[revTPSS] MgInN [No. 129]: DOS near EF (about ±0.2 eV) = 0.551 states/eV per atom
[TASK] Zn3PrBi2 [No. 164]: DOS near EF (about ±0.2 eV) = 0.866 states/eV per atom, spin polarisation near the Fermi level = 72.11 %, largest atomic spin magnetic moment = 2.146 μ_B
[PBEsol] ordered Cd0.5Zn0.5O [No. 141], under 10 GPa: DOS near EF (about ±0.2 eV) = 0.069 states/eV per atom
[HSE12s] Pt3Se4 [C2/m]: DOS near EF (about ±0.2 eV) = 0.284 states/eV per atom